DFT results

Crystal & Case & Functional & Remark & Local magnetic moment on the Co solute [μ_B] \\
\hline
substitutional Co on the Al site at the Σ5(310)[001] symmetric tilt grain boundary of CsCl-type NiAl & 3.86 solute atoms/nm² & GGA-PBEsol & - & 1.39 \\
Co at the symmetric tilt GB in hcp Ru with boundary plane (112̄2) and tilt axis [11̄00] & substitutional at Ru site, 1.06 solute atoms/nm² & r2SCAN meta-GGA & the functionals differ on the solute's moment & 1.65 \\
Co at the Σ5 (210)[001] symmetric tilt grain boundary in fcc Rh & substituting for Rh, 6.19 solute atoms per nm² & DFT-LDA & - & 1.48 \\
Co at the Σ7 (111) twist grain boundary in fcc Cu & substitutional at Cu site, 2.58 solute atoms/nm² & DFT-LDA & the solute's site lies off the boundary plane; the solute changed the boundary's structure & 1.13 \\